{"formula": "Zr in the symmetric tilt Σ3(111)/[1-10] GB of fcc Cu", "case": "one solute atom per 0.66 nm²", "xc": "r²SCAN", "remark": "not checked against measurements", "free-surface segregation energy from a substitutional site in bulk Cu (negative if bound) (solute at its most stable site on either fracture surface) [eV]": -0.38}